Within LAK on r2SCAN geometries, an O atom (neighbours Ga at 1.82 Å (which has 4 O), Zn at 1.96 Å (4 O), In at 2.05 Å (5 O); 3.49 Å from the defect) at an O vacancy holding one H (charge +1; as H on metal; the missing O was bonded to 1 Ga and 2 Zn; nearest metals Ga at 1.7 Å, Zn at 1.8 Å, Zn at 2.4 Å, Zn at 3.3 Å and Zn at 3.4 Å) in amorphous InGaZnO4 with a low mass density of 5.53 g cm⁻³ (remark: such values missed their lab check; a learned potential made the glass; the sign means little, as η is near 1) is found to have a ¹⁷O QCC (C_Q) of 3.54 MHz and a quadrupolar asymmetry parameter ηQ of 0.87. An O atom (neighbours Ga at 1.84 Å (which has 4 O), Zn at 1.95 Å (4 O), Zn at 1.95 Å (4 O), Zn at 2.41 Å (4 O); 2.58 Å from the defect) at an O vacancy holding one H (charge +1; as H on metal; the missing O was bonded to 1 In and 2 Zn; nearest metals Zn at 1.8 Å, Zn at 1.9 Å, In at 2.8 Å, Zn at 2.8 Å and Zn at 3.3 Å) in amorphous 1:1:2 indium-gallium-zinc oxide was studied in DFT-r2SCAN (remark: such values missed their lab check; a learned potential made the glass), where its ¹⁷O QCC (C_Q) equals 3.50 MHz and its quadrupolar asymmetry parameter ηQ equals 0.58. Within r2SCAN with semicore states, an O atom (bonded to 2 In, 2 Ga and 1 Zn at 1.90 to 2.37 Å) in amorphous In-Ga-Zn oxide (In:Ga:Zn = 2:2:1) (defect-free, quenched sample 3) (remark: such values missed their lab check; a learned potential made the glass) is found to have a ¹⁷O QCC (C_Q) of -2.39 MHz. An O atom (bonded to 2 In and 1 Ga; 3.93 Å from the defect) at interstitial H (charge -1; as a hydroxyl; nearest metals Ga at 2.3 Å, In at 2.5 Å, Ga at 2.6 Å, In at 2.8 Å and Ga at 2.9 Å) in amorphous 1:2:1 indium-gallium-zinc oxide was studied in HSE06 on r2SCAN geometries (remark: such values missed their lab check; a learned potential made the glass; it may ionize in a larger cell; metals trap two of the electrons, and in HSE06 such forms are almost never as stable as charge +1; includes a lasting rearrangement of the glass), where its ¹⁷O QCC (C_Q) equals 4.75 MHz. Within LAK on r2SCAN geometries, an O atom (bonded to 2 In and 2 Zn; 3.05 Å from the defect) at an O vacancy (charge +2; the missing O was bonded to 3 In and 1 Zn; nearest metals Zn at 1.9 Å, In at 2.3 Å, In at 2.4 Å, In at 2.6 Å and In at 3.4 Å) in amorphous In-Ga-Zn oxide (In:Ga:Zn = 3:1:2) (remark: such values missed their lab check; a learned potential made the glass; includes a lasting rearrangement of the glass) is found to have a ¹⁷O QCC (C_Q) of 3.43 MHz. An O atom (bonded to 2 In, 1 Ga and 1 Zn at 2.03 to 2.22 Å) in amorphous 2:1:1 indium-gallium-zinc oxide (melt-quench model no. 1, without defects) was studied in HSE06 on r2SCAN geometries (remark: such values missed their lab check; a learned potential made the glass), where its ¹⁷O QCC (C_Q) equals -3.15 MHz. An O atom (bonded to 1 In and 3 Zn; 3.26 Å from the defect) at an O vacancy (charge 0; the missing O was bonded to 1 In and 3 Zn; nearest metals In at 1.5 Å, Zn at 1.5 Å, Zn at 2.4 Å, Zn at 2.9 Å and In at 3.5 Å) in amorphous 5:1:6 indium-gallium-zinc oxide was studied in DFT-r2SCAN (remark: such values missed their lab check; a learned potential made the glass; it may ionize in a larger cell), where its ¹⁷O QCC (C_Q) equals 2.37 MHz and its quadrupolar asymmetry parameter ηQ equals 0.29. Within DFT-r2SCAN, an O atom (bonded to 1 In and 3 Zn; 3.94 Å from the defect) at interstitial H (charge +1; as a hydroxyl; nearest metals Zn at 2.4 Å, Zn at 2.5 Å, Zn at 2.5 Å, Zn at 2.6 Å and Ga at 2.8 Å) in amorphous 1:3:6 indium-gallium-zinc oxide (remark: such values missed their lab check; a learned potential made the glass) is found to have a ¹⁷O QCC (C_Q) of -3.57 MHz and a quadrupolar asymmetry parameter ηQ of 0.09.